Task: estimate the ωB97X-D3(BJ) result for the transition state of the gas-phase ligand exchange Sc(acac)3 + BH3 → ScH(acac)2 + BH2OC(CH3)(CHC(CH3)(O)) (singlet path, step 2 of 2; acac: acetylacetonate).
Answer: boron–oxygen distance for the bond that the reaction forms 1.50 Å and Mayer bond index of the B-O bond that the reaction creates 1.06

Q: What does B3LYP-D4/C-PCM give for the third transition state in the aqueous cleavage of the B-O bond of BF2-OSi(OH)3 (a cluster model of borosilicate glass) by H3PO4 with H3O⁺ (3 further explicit waters, etchant at 1 mol/L, its parts already together, associative path; at this point: B-O breaks)?
A: The B–O(leaving group) distance is 2.249 Å and the modulus of the imaginary frequency ωi is 58 cm^-1.

Q: What does B3LYP-D4/C-PCM give for the first transition state in the aqueous cleavage of the B-O bond of B(OH)F-OSi(OH)3 (a cluster model of borosilicate glass) by water (helped by NH3) (3 further explicit waters, etchant at 1 mol/L, associative path; at this point: B-O forms)?
A: The B–O(leaving group) distance is 1.385 Å, the modulus of the imaginary frequency ωi is 212 cm^-1, the incipient B–O bond length is 2.021 Å and the bond angle between the attacking and departing groups is 99 degrees.